DFT results

Task: estimate the r²SCANh result for LuGaO3 [No. 14].
Answer: static permittivity 10.2

Task: estimate the DFT (r2SCAN) result for Hf3ZrO8 [No. 1].
Answer: static permittivity 18.3

Q: What does r²SCANh give for BaGa2O4 [No. 33]?
A: The static permittivity is 10.6.

Q: What does r²SCAN+U, with HSE06's ε∞ give for GdTiMoO6 [No. 33]?
A: The static permittivity is 53.6.